Task: estimate the rev-vdW-DF2 result for Ir(MeCp)(cod) adsorbed on Ir(111) precovered with 7.4 O per nm² (1.61 nm² cell, cod: 1,5-cyclooctadiene) (remark: includes a transfer of charge that depends on the cell, and is probably overstated).
Answer: max. Ir-C bond length (adsorbate) 2.32 Å and largest C-C bond length inside the adsorbate 1.54 Å